First-principles data

| compound | system | theory | quadrupole coupling eQVzz/h of ¹²¹Sb [MHz] | net spin on the atom (in its Voronoi cell) [electrons] |
|---|---|---|---|---|
| elemental silicon-I | Au_{Si}–Sb_{Si} complex, charge -1, spin 1/2, about Cs symmetry, nucleus: Sb with 3 Si at 2.53 Å and 1 Au at 2.64 Å, part of the defect, 2.64 Å from the atom with the most spin | r²SCAN on HSE06 geometries | 261 | 0.004 |